DFT results

With r²SCAN, we obtain for SrAgMgF6 (space group P42nm) an electric field gradient Vzz at Ag of 27.1 ×10²¹ V/m², a quadrupole asymmetry parameter for silver of 0.13, an electric field gradient Vzz at Sr of -6.61 ×10²¹ V/m², a quadrupole asymmetry parameter for strontium of 0.96, a magnitude of the Sr quadrupole coupling constant of 48.7 MHz and a position of the highest-frequency peak in the strontium NQR spectrum of 7.48 MHz.
Calculations on N5 Nb1 Y4 (space group I4) with r²SCAN yield an electric field gradient Vzz at Y of 3.15 ×10²¹ V/m², a quadrupole asymmetry parameter for yttrium of 0.70, an electric field gradient Vzz at Nb of 10.4 ×10²¹ V/m², a quadrupole asymmetry parameter for niobium of 0.00, a magnitude of the Nb quadrupole coupling constant of 80.2 MHz and a position of the highest-frequency peak in the niobium NQR spectrum of 13.4 MHz.
With r²SCAN, we obtain for Nb1 Ni2 P2 (space group P-3m1) an electric field gradient Vzz at Nb of -3.58 ×10²¹ V/m², a quadrupole asymmetry parameter for niobium of 0.00, a magnitude of the Nb quadrupole coupling constant of 27.7 MHz, a position of the highest-frequency peak in the niobium NQR spectrum of 4.61 MHz, an electric field gradient Vzz at Ni of 1.62 ×10²¹ V/m² and a quadrupole asymmetry parameter for nickel of 0.00.
Calculations on Ce1 Na2 Pb3 Se6 (space group C2/m) with r2SCAN+rVV10 yield an electric field gradient Vzz at Na of -0.152 ×10²¹ V/m², a quadrupole asymmetry parameter for sodium of 0.69, a magnitude of the Na quadrupole coupling constant of 0.383 MHz and a position of the highest-frequency peak in the sodium NQR spectrum of 0.206 MHz.
Calculations on K3 Sb1 Se3 (space group P2_13) with r2SCAN+rVV10 yield an electric field gradient Vzz at Sb of -23.3 ×10²¹ V/m², a quadrupole asymmetry parameter for antimony of 0.00, a magnitude of the Sb quadrupole coupling constant of 305 MHz, a position of the highest-frequency peak in the antimony NQR spectrum of 91.6 MHz, an electric field gradient Vzz at Se of 33.7 ×10²¹ V/m² and a quadrupole asymmetry parameter for selenium of 0.11.
With r2SCAN+rVV10, we obtain for LaPoCl (space group P4/nmm) an electric field gradient Vzz at Cl of 3.92 ×10²¹ V/m², a quadrupole asymmetry parameter for chlorine of 0.00, a magnitude of the Cl quadrupole coupling constant of 7.74 MHz and a position of the highest-frequency peak in the chlorine NQR spectrum of 3.87 MHz.
Calculations on S2 Si1 Te3 Y6 (space group C2/m) with r2SCAN+rVV10 yield an electric field gradient Vzz at Si of 0.10 ×10²¹ V/m², a quadrupole asymmetry parameter for silicon of 0.29, an electric field gradient Vzz at S of -0.12 ×10²¹ V/m², a quadrupole asymmetry parameter for sulfur of 0.16, a magnitude of the S quadrupole coupling constant of 0.205 MHz and a position of the highest-frequency peak in the sulfur NQR spectrum of 0.103 MHz.
Calculations on Bi1 Ca1 O6 Sr2 (space group R-3) with r²SCAN yield an electric field gradient Vzz at O of 6.76 ×10²¹ V/m², a quadrupole asymmetry parameter for oxygen of 0.13, a magnitude of the O quadrupole coupling constant of 4.19 MHz and a position of the highest-frequency peak in the oxygen NQR spectrum of 1.25 MHz.